scalar-relativistic Hartree-Fock run on an isolated pair of neutral Fe and Sb atoms, lowest electronic state found, relative to the separate atoms (remark: not checked against measurements) finished: interaction energy (0.7 Å apart) = 641.0 eV, interaction energy (0.8 Å apart) = 399.3 eV, interaction energy (0.9 Å apart) = 259.2 eV, interaction energy (1 Å apart) = 170.3 eV, interaction energy (1.1 Å apart) = 111.7 eV, interaction energy (1.2 Å apart) = 73.94 eV
scalar-relativistic ωB97M-V run on an isolated pair of neutral Sn and Pt atoms, lowest electronic state found, relative to the separate atoms (remark: not checked against measurements) finished: interaction energy (0.4 Å apart) = 8484.7 eV, interaction energy (0.45 Å apart) = 5904.8 eV, interaction energy (0.5 Å apart) = 4248.4 eV, interaction energy (0.6 Å apart) = 2358.2 eV, interaction energy (0.7 Å apart) = 1357.5 eV, interaction energy (0.8 Å apart) = 802.6 eV
scalar-relativistic CCSD(T) run on an isolated pair of neutral Mg and Ca atoms, lowest electronic state found, relative to the separate atoms (remark: not checked against measurements; less sure, as one determinant describes the pair poorly) finished: interaction energy (2.8 Å apart) = 0.797 eV, interaction energy (3 Å apart) = 0.432 eV
scalar-relativistic PBE0 run on isolated neutral C–N atom pair, lowest electronic state found, relative to the separate atoms (remark: not checked against measurements) finished: interaction energy (0.25 Å apart) = 660.5 eV, interaction energy (0.3 Å apart) = 444.1 eV, interaction energy (0.35 Å apart) = 314.6 eV, interaction energy (0.4 Å apart) = 232.4 eV, interaction energy (0.45 Å apart) = 175.0 eV, interaction energy (0.5 Å apart) = 129.9 eV
scalar-relativistic Hartree-Fock run on isolated neutral Ar–Re atom pair, lowest electronic state found, relative to the separate atoms (remark: not checked against measurements) finished: interaction energy (0.3 Å apart) = 7817.1 eV, interaction energy (0.35 Å apart) = 5231.5 eV, interaction energy (0.4 Å apart) = 3613.4 eV, interaction energy (0.45 Å apart) = 2541.8 eV, interaction energy (0.5 Å apart) = 1827.4 eV, interaction energy (0.6 Å apart) = 1014.4 eV
scalar-relativistic ωB97M-V run on isolated neutral Ar–Mo atom pair, lowest electronic state found, relative to the separate atoms (remark: not checked against measurements) finished: interaction energy (3.25 Å apart) = 0.103 eV, interaction energy (3.5 Å apart) = 0.064 eV
scalar-relativistic CCSD(T) run on isolated neutral Li–Rh atom pair, lowest electronic state found, relative to the separate atoms (remark: not checked against measurements) finished: interaction energy (1.4 Å apart) = 2.387 eV, interaction energy (1.5 Å apart) = 1.340 eV, interaction energy (1.6 Å apart) = 0.426 eV, interaction energy (1.8 Å apart) = -0.760 eV, interaction energy (2 Å apart) = -1.494 eV
scalar-relativistic PBE0 run on isolated neutral Y–Hf atom pair, lowest electronic state found, relative to the separate atoms (remark: not checked against measurements) finished: interaction energy (0.8 Å apart) = 574.2 eV, interaction energy (0.9 Å apart) = 352.9 eV, interaction energy (1 Å apart) = 220.5 eV
scalar-relativistic r2SCAN run on an isolated pair of neutral Os atoms, lowest electronic state found, relative to the separate atoms (remark: not checked against measurements; lacks spin-orbit coupling, which matters here) finished: interaction energy (1.1 Å apart) = 174.3 eV, interaction energy (1.2 Å apart) = 103.9 eV, interaction energy (1.3 Å apart) = 60.73 eV, interaction energy (1.4 Å apart) = 33.96 eV, interaction energy (1.5 Å apart) = 17.61 eV, interaction energy (1.6 Å apart) = 7.756 eV
scalar-relativistic r2SCAN run on an isolated pair of neutral Ni and Zr atoms, lowest electronic state found, relative to the separate atoms (remark: not checked against measurements; r2SCAN's free Zr atom has a configuration that isn't the lowest in CCSD(T)) finished: interaction energy (0.9 Å apart) = 172.9 eV, interaction energy (1 Å apart) = 102.8 eV, interaction energy (1.1 Å apart) = 61.44 eV, interaction energy (1.2 Å apart) = 36.19 eV, interaction energy (1.3 Å apart) = 20.60 eV, interaction energy (1.4 Å apart) = 11.05 eV
scalar-relativistic Hartree-Fock run on an isolated pair of neutral O and Mg atoms, lowest electronic state found, relative to the separate atoms (remark: not checked against measurements) finished: interaction energy (0.7 Å apart) = 90.49 eV, interaction energy (0.8 Å apart) = 59.48 eV, interaction energy (0.9 Å apart) = 40.96 eV, interaction energy (1 Å apart) = 26.77 eV, interaction energy (1.1 Å apart) = 15.84 eV, interaction energy (1.2 Å apart) = 8.807 eV
scalar-relativistic ωB97M-V run on isolated neutral Cr–I atom pair, lowest electronic state found, relative to the separate atoms (remark: not checked against measurements) finished: interaction energy (2.2 Å apart) = -2.083 eV
scalar-relativistic LDA run on isolated neutral Al–Cd atom pair, lowest electronic state found, relative to the separate atoms (remark: not checked against measurements) finished: interaction energy (0.2 Å apart) = 11122.0 eV, interaction energy (0.25 Å apart) = 6830.5 eV, interaction energy (0.3 Å apart) = 4513.9 eV, interaction energy (0.35 Å apart) = 3146.5 eV, interaction energy (0.4 Å apart) = 2232.4 eV, interaction energy (0.45 Å apart) = 1601.4 eV
scalar-relativistic LDA run on single gas-phase pair of neutral Cu atoms, lowest electronic state found, relative to the separate atoms (remark: not checked against measurements) finished: interaction energy (0.25 Å apart) = 8777.4 eV, interaction energy (0.3 Å apart) = 5693.0 eV, interaction energy (0.35 Å apart) = 3896.0 eV, interaction energy (0.4 Å apart) = 2619.4 eV, interaction energy (0.45 Å apart) = 1795.6 eV, interaction energy (0.5 Å apart) = 1266.1 eV
scalar-relativistic Hartree-Fock run on isolated neutral F–Br atom pair, lowest electronic state found, relative to the separate atoms (remark: not checked against measurements) finished: interaction energy (0.45 Å apart) = 881.4 eV, interaction energy (0.5 Å apart) = 652.6 eV, interaction energy (0.6 Å apart) = 381.3 eV, interaction energy (0.7 Å apart) = 226.9 eV, interaction energy (0.8 Å apart) = 131.7 eV, interaction energy (0.9 Å apart) = 75.17 eV
scalar-relativistic CCSD(T) run on isolated neutral Tc–Cs atom pair, lowest electronic state found, relative to the separate atoms (remark: not checked against measurements) finished: interaction energy (2.4 Å apart) = 0.795 eV, interaction energy (2.6 Å apart) = 0.112 eV